HSE06 run on Cs2In2SiSe6 [I4/mcm] finished: calculated E_g (direct) = 3.23 eV, calculated band gap in the presence of spin-orbit coupling = 3.14 eV, crystallographic density D_x = 4.13 g/cm^3, ΔE vs. competing phases = -13 meV/atom
HSE06 run on ordered Hf₀.₅Zr₀.₅O₂ [P2₁/c] finished: calculated E_g (direct) = 5.35 eV
HSE06 run on Lu₃TbBr₆ [P2/m] (remark: 4f levels left out) finished: calculated E_g (direct) = 1.24 eV
HSE06 run on Ni₃Th₃Sb₄ [I4̄3d] finished: calculated E_g (direct) = 1.21 eV
HSEsol run on AlGaCs₂Te₄ [C2] finished: calculated E_g (direct) = 2.64 eV, calculated band gap in the presence of spin-orbit coupling = 2.36 eV, crystallographic density D_x = 4.53 g/cm^3, ΔE vs. competing phases = 16 meV/atom
r2SCAN run on V₂HgCu₅O₁₂ [Pnn2] finished: calculated E_g (direct) = 0.13 eV
HSE06 run on Zn₅TeS₆ [P4₂/mmc] finished: calculated E_g (direct) = 0.48 eV
HSE06 run on Al₃La₆LiSe₁₄ [P3] finished: calculated E_g (direct) = 3.02 eV, calculated band gap in the presence of spin-orbit coupling = 2.63 eV